Simulation summary

We ran DFT (r2SCAN) on RbCuC2 (space group P42/mmc) and found that its average partial charge on rubidium by Bader partitioning is 0.84 e, its average partial charge on copper by Bader partitioning is 0.40 e and its average partial charge on carbon by Bader partitioning is -0.62 e.